Computed values

the aqueous reaction H2O2 + Hf(OH)3(OHfF3) → HfF3(OOH) + Hf(OH)4, undissociated molecules at 1 mol/L in pure water, no explicit solvent | r2SCAN-D4/SMD//B3LYP-D4 (remark: checked against only a few measurements) | Gibbs energy of reaction at 25 °C 6.1 kJ/mol
the aqueous reaction B(NH2)2(NHB(NH2)2) + H3PO4 → B(NH2)3 + P(O)(OH)2(OB(NH2)2), undissociated molecules at 1 mol/L in pure water, no explicit solvent | DLPNO-CCSD(T)/CBS//B3LYP-D4 plus ωB97M-V/SMD solvation (remark: checked against only a few measurements) | Gibbs energy of reaction at 25 °C -46.3 kJ/mol
conversion of HCl + Sn(OH)$_{3}$(OSnF(OH)$_{2}$) to SnFCl(OH)$_{2}$ + Sn(OH)$_{4}$ in water, non-ionized species at 1 mol·L⁻¹ in pure water, solvent not modeled explicitly | LC-ωPBE-D3(BJ)/SMD//B3LYP-D4 (remark: checked against only a few measurements) | Gibbs energy of reaction at 25 °C -56.6 kJ/mol
NH$_{2}$OH + GeH(OH)$_{2}$(SiH$_{3}$) → GeH(OH)$_{2}$(ONH$_{2}$) + SiH$_{4}$ (in water), non-ionized species at 1 mol·L⁻¹ in pure water, solvent not modeled explicitly | ωB97M-V/SMD//B3LYP-D4 (remark: checked against only a few measurements) | Gibbs energy of reaction at 25 °C -30.0 kJ/mol | electronic energy of reaction -24.3 kJ/mol
S(O)$_{2}$(OH)(OOH) + SiH$_{2}$(GeH$_{3}$)$_{2}$ → H$_{2}$SO$_{4}$ + SiH(OH)(GeH$_{3}$)$_{2}$ (in water), non-ionized species at 1 mol·L⁻¹ in pure water, solvent not modeled explicitly | r2SCAN-D4/SMD//B3LYP-D4 (remark: checked against only a few measurements) | Gibbs energy of reaction at 25 °C -412.7 kJ/mol
the aqueous reaction H3PO4 + Zn(OH)(SH)(H2O)2 → Zn(OH)(OP(O)(OH)2)(H2O)2 + H2S, undissociated molecules at 1 mol/L in pure water, no explicit solvent | DLPNO-CCSD(T)/CBS//B3LYP-D4 plus ωB97M-V/SMD solvation (remark: checked against only a few measurements) | Gibbs energy of reaction at 25 °C -22.3 kJ/mol
H$_{2}$O$_{2}$ + GeH(OH)(SiH$_{3}$)$_{2}$ → H$_{2}$O + GeH(OOH)(SiH$_{3}$)$_{2}$ (in water), non-ionized species at 1 mol·L⁻¹ in pure water, solvent not modeled explicitly | LC-ωPBE-D3(BJ)/SMD//B3LYP-D4 (remark: checked against only a few measurements) | Gibbs energy of reaction at 25 °C 6.9 kJ/mol
aq. reaction yielding SiH$_{3}$(NH$_{2}$) + Si(SiH$_{3}$)$_{3}$(OP(O)(OH)$_{2}$) from H$_{3}$PO$_{4}$ + Si(SiH$_{3}$)$_{3}$(NHSiH$_{3}$), non-ionized species at 1 mol·L⁻¹ in pure water, solvent not modeled explicitly | ωB97M-V/SMD//B3LYP-D4 (remark: checked against only a few measurements) | Gibbs energy of reaction at 25 °C -26.6 kJ/mol | electronic energy of reaction -31.1 kJ/mol